{"formula": "ordered Zr0.5Ti0.5NiSi", "sg": "P-4m2, No. 115", "xc": "vdW-DF-cx", "remark": "doubtful", "electron effective mass m* [m₀]": 0.75}
{"formula": "ordered Sr0.5Ca0.5Sb2O4", "sg": "Cm, No. 8", "xc": "rev-vdW-DF2", "electron effective mass m* [m₀]": 0.84}
{"formula": "Li2HgGeS2Se2", "sg": "Fmm2, No. 42", "case": "-1% biaxial strain in the (001) plane", "xc": "SCAN+rVV10", "electron effective mass m* [m₀]": 0.19}
{"formula": "RbCuSe", "sg": "P63/mmc, No. 194", "xc": "TASK", "electron effective mass m* [m₀]": 0.17}
{"formula": "Mg2Al2Se5", "sg": "P-3m1, No. 164", "case": "+3% shear strain between [1-100] and [0001]", "xc": "r2SCAN+D3(BJ)", "electron effective mass m* [m₀]": 0.21}
{"formula": "La2PbI2", "sg": "R-3m", "case": "+1% biaxial strain in the (001) plane, other dimensions held", "xc": "rev-vdW-DF2", "electron effective mass m* [m₀]": 0.36}
{"formula": "CH4N2S", "sg": "P21/c", "case": "at 2 GPa", "xc": "HSE06+D3", "electron effective mass m* [m₀]": 0.89}
{"formula": "NaCaScF6", "sg": "P3", "xc": "PBEsol", "remark": "doubtful", "electron effective mass m* [m₀]": 5.25}
{"formula": "InSb3STe5", "sg": "Cm", "xc": "BEEF-vdW", "electron effective mass m* [m₀]": 0.24}
{"formula": "beta-CuAlO2", "xc": "vdW-DF-C09", "remark": "doubtful: the gap is so narrow that the bands may be inverted", "electron effective mass m* [m₀]": 0.53}
{"formula": "MgGeO3", "sg": "P21/m, No. 11", "xc": "r2SCAN+D3(BJ)", "electron effective mass m* [m₀]": 0.38}
{"formula": "Rb4Ta3NbO12", "sg": "Im-3m", "xc": "PBEsol", "electron effective mass m* [m₀]": 0.39}
{"formula": "TiO2", "sg": "P63/mmc, No. 194", "xc": "rSCAN", "electron effective mass m* [m₀]": 1.04, "lab value": "TiO2 (anatase, I41/amd): electron mass = 1 m_e (single crystal)"}
{"formula": "Na2BaBe2F8", "sg": "R-3m, No. 166", "xc": "mBJ", "remark": "doubtful", "electron effective mass m* [m₀]": 2.34}
{"formula": "LiZnBN2", "sg": "I-4m2, No. 119", "xc": "r2SCAN", "electron effective mass m* [m₀]": 0.43}
{"formula": "ordered In0.6Al0.4P0.2Sb0.8", "sg": "C2, No. 5", "case": "-3% biaxial strain in the (001) plane", "xc": "WC", "remark": "doubtful", "electron effective mass m* [m₀]": 0.05}